Simulation summary

amorphous InGaO_x (In/Ga = 2/1), O atom (bonded to 4 In; 3.40 Å from the defect) at an O vacancy holding one H (charge -1; as H on metal; the missing O was bonded to 4 In; nearest metals In at 2.1 Å, In at 2.2 Å, In at 2.3 Å, In at 2.4 Å and Ga at 2.7 Å) by r²SCAN (remark: not checked against measurements; a learned potential made the glass; it may ionize in a larger cell; metals trap two of the electrons, and in HSE06 such forms are almost never as stable as charge +1; without the cell's charged background, about 0.2 eV higher per unit of positive charge; with the core hole its sign may differ) → initial-state O 1s binding-energy shift (relative to its element's mean in the defect-free film) 0.04 eV, initial-state O 1s binding-energy shift (relative to the same atom without the defect) -0.01 eV
amorphous GaZnO_x (Ga/Zn = 1/5), O atom (bonded to 4 Zn; 3.69 Å from the defect) at an O vacancy holding one H (charge +1; as H on metal; the missing O was bonded to 1 Ga and 2 Zn; nearest metals Ga at 1.8 Å, Zn at 1.9 Å, Zn at 2.4 Å, Zn at 3.3 Å and Zn at 3.6 Å) by r²SCAN (remark: not checked against measurements; a learned potential made the glass; without the cell's charged background, about 0.2 eV higher per unit of positive charge; with the core hole its sign may differ) → initial-state O 1s binding-energy shift (relative to its element's mean in the defect-free film) 0.05 eV, initial-state O 1s binding-energy shift (relative to the same atom without the defect) 0.10 eV
amorphous In2O3, O atom (bonded to 3 In; 2.75 Å from the defect) (the higher in shift of 2 such) at interstitial H (charge -1; as H on metal; nearest metals In at 2.1 Å, In at 2.2 Å, In at 2.4 Å, In at 2.5 Å and In at 3.2 Å) by r²SCAN (remark: not checked against measurements; a learned potential made the glass; usually not the lowest form at this charge; includes a lasting rearrangement of the glass; without the cell's charged background, about 0.2 eV higher per unit of positive charge; with the core hole its sign may differ) → initial-state O 1s binding-energy shift (relative to its element's mean in the defect-free film) -0.34 eV, initial-state O 1s binding-energy shift (relative to the same atom without the defect) 0.12 eV
amorphous 2:3:1 indium-gallium-zinc oxide, O atom (bonded to 1 In, 2 Ga and 1 Zn; 3.81 Å from the defect) at interstitial H (charge -1; as a hydroxyl; nearest metals Ga at 2.5 Å, In at 2.7 Å, In at 2.8 Å, In at 3.0 Å and Ga at 3.0 Å) by r²SCAN (remark: not checked against measurements; a learned potential made the glass; it may ionize in a larger cell; metals trap two of the electrons, and in HSE06 such forms are almost never as stable as charge +1; without the cell's charged background, about 0.2 eV higher per unit of positive charge; with the core hole its sign may differ) → initial-state O 1s binding-energy shift (relative to its element's mean in the defect-free film) 0.28 eV, initial-state O 1s binding-energy shift (relative to the same atom without the defect) 0.27 eV
amorphous InGaO_x (In/Ga = 1/2), O atom (bonded to 2 In and 1 Ga; 3.34 Å from the defect) at interstitial H (charge +1; as a hydroxyl; nearest metals In at 2.5 Å, In at 2.5 Å, In at 2.7 Å, Ga at 2.7 Å and Ga at 2.7 Å) by r²SCAN (remark: not checked against measurements; a learned potential made the glass; without the cell's charged background, about 0.2 eV higher per unit of positive charge; with the core hole its sign may differ) → initial-state O 1s binding-energy shift (relative to its element's mean in the defect-free film) -0.74 eV, initial-state O 1s binding-energy shift (relative to the same atom without the defect) 0.06 eV
amorphous 1:4:1 indium-gallium-zinc oxide, O atom (bonded to 1 In, 1 Ga and 1 Zn; 3.75 Å from the defect) at an O vacancy (charge 0; the missing O was bonded to 1 Ga and 2 Zn; nearest metals Zn at 1.5 Å, Ga at 1.7 Å, Zn at 1.9 Å, Ga at 3.2 Å and In at 3.6 Å) by r²SCAN (remark: not checked against measurements; a learned potential made the glass; includes a lasting rearrangement of the glass; with the core hole its sign may differ) → initial-state O 1s binding-energy shift (relative to its element's mean in the defect-free film) 0.08 eV, initial-state O 1s binding-energy shift (relative to the same atom without the defect) -0.10 eV
amorphous 3:1:1 indium-gallium-zinc oxide, O atom (bonded to 3 In and 1 Zn; 2.59 Å from the defect) at an O vacancy holding two H (charge 0; as two H on metals; the missing O was bonded to 4 In; nearest metals In at 2.1 Å, In at 2.2 Å, In at 2.4 Å, In at 2.6 Å and In at 3.8 Å) by r²SCAN (remark: not checked against measurements; a learned potential made the glass; the structure isn't a minimum in HSE06; with the core hole its sign may differ) → initial-state O 1s binding-energy shift (relative to its element's mean in the defect-free film) 0.24 eV, initial-state O 1s binding-energy shift (relative to the same atom without the defect) 0.32 eV
amorphous 2:1:3 indium-gallium-zinc oxide, O atom (bonded to 3 In and 1 Zn; to 3 In without the defect; 3.67 Å from the defect) at interstitial H (charge +1; as a hydroxyl; nearest metals Zn at 2.5 Å, Zn at 2.5 Å, Zn at 2.6 Å, In at 2.7 Å and In at 3.2 Å) by r²SCAN (remark: not checked against measurements; a learned potential made the glass; includes a lasting rearrangement of the glass; without the cell's charged background, about 0.2 eV higher per unit of positive charge; with the core hole its sign may differ) → initial-state O 1s binding-energy shift (relative to its element's mean in the defect-free film) 0.23 eV, initial-state O 1s binding-energy shift (relative to the same atom without the defect) 0.74 eV